Calculated properties

hexagonal SiC in P6_3mc, He_i at the (0001) single Shockley SF (4,2), 6H, Zhdanov sequence towards the Si face, q = 0 / r2SCAN (remark: not checked against measurements) / segregation energy (on the lowest site in or beside the fault, negative if bound) 0.000 eV